DFT results

compound	case	functional	remark	result
gas-phase reaction MoH2Cp2 + Si(NH2)4 → MoH(NH2)Cp2 + SiH(NH2)3	second reactant: a molecular model of an amino group; surface modeled: silicon nitride	PBE0-D3(BJ)//ωB97X-D3(BJ)	not checked against measurements	activation enthalpy at 298 K (from separated reactants, singlet path) 212.4 kJ/mol
Ca-doped SrTiO3 perovskite (4 Ca replacing Sr per 8 f.u.)	one quasi-random cell, (110) film at -2% biaxial strain, space group Pm, pseudocubic axes a ≤ b	r2SCAN+rVV10	this method missed its lab check; the perovskite cell's tilts and polarity may come from its cation order; for one orientation of the dopants; the cell is polar, so this may be a frozen ferroelectric's response; r2SCAN+rVV10 missed a lab check of how strain shifts anatase's soft mode; omits the quantum motion that keeps real SrTiO3 non-polar	soft-mode frequency along a 78 cm-1; soft-mode frequency along b 54 cm-1; soft-mode frequency along c 122 cm-1; soft-mode share of the ionic permittivity along a 0.52; soft-mode share of the ionic permittivity along b 0.25; soft-mode share of the ionic permittivity along c 0.12
two-atom system of uncharged Cr and Ba in free space	lowest electronic state found, head-on collision, by centre-of-mass energy	scalar-relativistic LDA	not checked against measurements	distance of closest approach (at 1 eV) 1.965 Å; distance of closest approach (at 3 eV) 1.803 Å; distance of closest approach (at 10 eV) 1.593 Å; distance of closest approach (at 30 eV) 1.368 Å; distance of closest approach (at 100 eV) 1.095 Å; distance of closest approach (at 300 eV) 0.859 Å
monoclinic HfO2(-111) hydroxylated to 2.3 bridged and 2.3 terminal OH groups/nm²	reacted HI (split into I (on Hf) and H (on O)), coverage 0.76 per nm²	r2SCAN on r2SCAN+rVV10 geometries	other products may be lower	shift of the vacuum level by the adsorbate (relative to the adsorbate-free surface) 0.43 eV
non-crystalline In–Ga–Zn oxide with [In]:[Ga]:[Zn] = 4:2:3	Ga atom (bonded to 5 O; 3.78 Å from the defect) at an O vacancy (charge 0; the missing O was bonded to 2 In and 1 Ga; nearest metals Ga at 1.6 Å, In at 1.8 Å, In at 1.9 Å, In at 3.1 Å and Ga at 3.3 Å)	LAK on r2SCAN geometries	such values missed their lab check; a learned potential made the glass	quadrupole coupling C_Q of ⁷¹Ga -21.2 MHz
dissociative (e,2e) reaction of gas-phase MoFCl2 leading to neutral MoFCl and the Cl⁺ ion	-	r2SCAN-D4//ωB97X-D3(BJ)	not checked against measurements	thermochemical threshold energy at 0 K 17.16 eV
x = 1.5 composition of a-SiOₓ modeled by Si44O66	one H2O molecule, at one cell's bottleneck, in a ring of 6 Si and 6 O atoms, centred 2.13 Å from the nearest atom of the undisturbed glass, closest contact H to O 1.79 Å, at the transition state	r2SCAN+rVV10	the glass is a bond-switching model	harmonic wavenumber of the guest with the glass held still (highest mode) 3810 cm-1; harmonic wavenumber of the guest with the glass held still (2nd highest mode) 3660 cm-1; harmonic wavenumber of the guest with the glass held still (3rd highest mode) 1610 cm-1; harmonic wavenumber of the guest with the glass held still (4th highest mode) 680 cm-1; harmonic wavenumber of the guest with the glass held still (5th highest mode) 410 cm-1; harmonic wavenumber of the guest with the glass held still (6th highest mode) 390 cm-1
P21/c monoclinic phase of Hf0.5Zr0.5O2 with Si dopants occupying 9.38% of cation sites	stress-free, one quasi-random Zr15Hf14Si3O64 cell	r2SCAN+rVV10	the monoclinic phase is strongly distorted	mean Born effective charge of Si 4.00 e; mean Born effective charge of Hf 5.15 e; mean Born effective charge of Zr 5.22 e; mean Born effective charge of O -2.54 e